DFT results

We ran DFT (PBE) on Hf3NbC4 (R-3m) and found that its density of states within about 0.4 eV of the Fermi level is 0.232 states/eV per atom.